First-principles data

* HfPt3La2Ge4 [P-4m2]: DFT (LDA) density of states within about 0.4 eV of the Fermi level 0.399 states/eV per atom
* In4AuIrCaSr [P1]: DFT-r2SCAN mean distance from Ca to its 13 nearest neighbours 3.400 Å